Simulation summary

## (100)-oriented PtPdF8 surface (#5), 6.7 Å thin film
DFT-LDA results
remark: doubtful: it includes the strain energy of another functional's geometry
surface energy: 0.6 J/m2

## (11-20)-oriented Ga3P2As surface (#156), 5.8 Å thin film
PBEsol+D3 results
remark: doubtful: it includes the strain energy of another functional's geometry
surface energy: 1.0 J/m2

## (11-20)-oriented CdHgSTe surface (#156), 6.5 Å thin film
SevenNet-l3i5 (machine-learned potential) results
surface energy: 0.1 J/m2

## (110)-oriented B2 NiAl surface, 12.3 Å thin film
DFT (PBE) results
surface energy: 1.6 J/m2

## (100)-oriented FeB-type TiSi surface (#62), 6.5 Å thin film
PET-MAD-S 1.6 (machine-learned potential) results
surface energy: 2.7 J/m2

## (100)-oriented ZrTaIr2Si2 surface (#31), 3.9 Å thin film
MACE-MPA-0 (machine-learned potential) results
surface energy: 2.3 J/m2

## GaAl3PAs3 (Cm), (010) surface, 4.0 Å film
r2SCAN meta-GGA results
remark: doubtful: it includes the strain energy of another functional's geometry
surface energy: 0.7 J/m2

## (100)-oriented LaCoSi surface (#129), 10.1 Å thin film
DFT (PBE) results
surface energy: 1.1 J/m2

## (001)-oriented rocksalt HfC surface, 13.8 Å thin film
DFT (PBEsol) results
surface energy: 2.0 J/m2
observed: HfC (phase not stated): mean surface energy 2.13 J/m² (1723 K, multiphase equilibrium)

## (0001)-oriented W3Re surface (#166), 3.6 Å thin film
PET-OMat-S (machine-learned potential) results
surface energy: 3.2 J/m2

## (11-20)-oriented ordered Ga0.5Al0.5P surface (#156), 11.7 Å thin film
DFT (PBE) results
surface energy: 0.7 J/m2

## orthorhombic ZnSiN2 (Pna21), (100) surface, 7.9 Å film
DFT (PBEsol) results
surface energy: 2.1 J/m2

## (100)-oriented Pb4SnSe5 surface (#139), 4.4 Å thin film
PET-MAD-S 1.6 (machine-learned potential) results
surface energy: 0.2 J/m2

## (110)-oriented β-GaN surface, 4.8 Å thin film
DFT-LDA results
remark: doubtful: it includes the strain energy of another functional's geometry
surface energy: 2.2 J/m2

## VO2(R), (100) surface, 11.5 Å thin film
vdW-DF-cx results
remark: doubtful: it includes the strain energy of another functional's geometry
surface energy: 1.0 J/m2

## NbIrSi (Pnma), (001) surface, 7.3 Å film
DFT (PBEsol) results
surface energy: 3.1 J/m2

## (110)-oriented InP surface, 4.2 Å thin film
r2SCAN meta-GGA results
remark: doubtful: it includes the strain energy of another functional's geometry
surface energy: 0.6 J/m2
observed: surface energy 0.86 J/m² ((110) face, fracture surface energy)

## (100)-oriented MnFeCo surface (#42), 4.1 Å thin film
DFT (PBEsol) results
remark: doubtful
surface energy: 2.8 J/m2

## zinc-blende CdS (F-43m), (110) surface, 10.3 Å film
PET-MAD-S 1.6 (machine-learned potential) results
surface energy: 0.5 J/m2

## (110)-oriented Sc2GaN3 surface (#139), 8.8 Å thin film
PET-OMAD-S (machine-learned potential) results
surface energy: 1.1 J/m2

## PtTe (R-3m), (10-11) surface, 10.1 Å film
DFT (PBE) results
remark: doubtful: it includes the strain energy of another functional's geometry
surface energy: 0.7 J/m2

## (11-20)-oriented RhCo surface (#187), 9.2 Å thin film
DFT (PBEsol) results
surface energy: 2.7 J/m2

## (0001)-oriented Li3Bi surface (#194), 8.5 Å thin film
DFT (PBE) results
remark: doubtful: it includes the strain energy of another functional's geometry
surface energy: 0.3 J/m2

## NbAs (I41md), (100) surface, 3.4 Å film
MACE-MPA-0 (machine-learned potential) results
surface energy: 1.6 J/m2

## (0001)-oriented Pt2Si3 surface (#194), 12.1 Å thin film
MACE-MPA-0 (machine-learned potential) results
surface energy: 1.3 J/m2

## HfTiO4 (P21/c), (001) surface, 5.2 Å film
MACE-MPA-0+D3(BJ) (machine-learned potential) results
surface energy: 1.2 J/m2

## (010)-oriented Ga2AlAs3 surface (#8), 18.1 Å thin film
MACE-MPA-0 (machine-learned potential) results
surface energy: 0.6 J/m2

## (010)-oriented ordered In0.75Ga0.25Sb surface (#8), 4.6 Å thin film
vdW-DF-cx results
remark: doubtful: it includes the strain energy of another functional's geometry
surface energy: 0.4 J/m2

## (100)-oriented ordered W0.5Mo0.5Si2 surface (#12), 15.8 Å thin film
r2SCAN meta-GGA results
remark: doubtful: it includes the strain energy of another functional's geometry
surface energy: 2.5 J/m2

## (11-20)-oriented RuCuAl4 surface (#166), 6.1 Å thin film
DFT (PBEsol) results
surface energy: 1.5 J/m2

## (110)-oriented CaGeN2 surface (#122), 5.7 Å thin film
DFT (PBEsol) results
surface energy: 1.4 J/m2

## (001)-oriented Fe surface (#225), 8.5 Å thin film
DFT (PBE) results
remark: doubtful: it includes the strain energy of another functional's geometry
surface energy: 3.7 J/m2
observed: Fe (α (bcc), Im-3m): mean surface energy 2.2 J/m²